crystal, space group, system, functional, remark, lowest q = 0 optical phonon frequency ν_opt (minus sign if imaginary) [cm-1]
TaZr3C2N2, R-3m, -, PET-OMat-S (machine-learned potential), -, 105.9
FeIn2BiO6, R3, -, MACE-MPA-0 (machine-learned potential), not the ground state, 102.2
AlYSi2, P-3m1, -, DFT-r2SCAN, -, 97.52
Co2BiF9, P321, -, PET-OMat-S (machine-learned potential), -, 71.97
rutile MgF2, P42/mnm, -1% biaxial strain in the (001) plane, CHGNet 0.3.0 (machine-learned potential), -, 84.55
NbHfCSi, R3m, -, MACE-MPA-0 (machine-learned potential), -, 123.4
AlPd5, Pmmn, -, MACE-MPA-0 (machine-learned potential), -, 40.66
Cu3CaSi2, P63/mmc, -, SevenNet-0 (machine-learned potential), -, 33.10
CoAu2In2, P3m1, -, DFT-HSE06, doubtful, 58.82
GaFeCr2, F-43m, -, PET-OMat-S (machine-learned potential), -, 125.0
Sr2Co2CP2, C2/m, -, PET-OMat-S (machine-learned potential), -, 107.3
AuFeHfSi2, I-4m2, -, DFT-PBEsol, -, 87.86
Pd2ZrMg, P63/mmc, -, DFT-PBEsol, -, 67.43
WCaSe4, P2/c, -, PET-MAD-S 1.6 (machine-learned potential), -, 47.89
MnCu2SiS3Se, Cm, -, MACE-MPA-0 (machine-learned potential), -, 68.74
C6H4ClNO2, P1, at 6 GPa, r²SCAN+D3(BJ), -, 102.6
PtAu7, I4/mmm, -, DFT-PBEsol, -, 64.40
MgLa2Cu3Al4, P-4m2, -, PET-OMAD-S (machine-learned potential), doubtful: it relaxed to a cell whose proportions differ from the given one's by over 8%, 67.21
Be2Cd3S3Te2, I-4m2, -, DFT-PBEsol, -, 34.98
AlLa2Si, Amm2, -, optB88-vdW, -, 70.73
In3AuSr4, Pmm2, -, DFT-PBEsol, doubtful: it relaxed to a cell whose proportions differ from the given one's by over 8%, 28.57
Ga2Co4TaMg, P4/mmm, -, MACE-MPA-0 (machine-learned potential), -, 118.1
RuHf15, Pm-3m, -, PET-OMat-S (machine-learned potential), -, -65.10
C4H10F4GeS2, P21/c, at 4.5 GPa, SevenNet-0+D3(BJ) (machine-learned potential), -, 35.54
Ir3Ge, Fm-3m, -, DFT (LDA), -, -88.79
V5In4, I4/mmm, -, PET-OMat-S (machine-learned potential), -, 76.94
VMnSe3, P21/m, -, rVV10, -, 74.15
InCuPd, P-6m2, -, PET-OMat-S (machine-learned potential), -, -44.43
SnZn3Ru4, I4/mmm, -, DFT (LDA), -, 72.09
Sn3P4, P-43m, -, PET-OMat-S (machine-learned potential), -, 79.43
TiTaCu5Pt, Pmm2, -, PET-OMat-S (machine-learned potential), -, 47.55
Pb3AuRh4, P4/mmm, -, PET-OMat-S (machine-learned potential), -, 67.81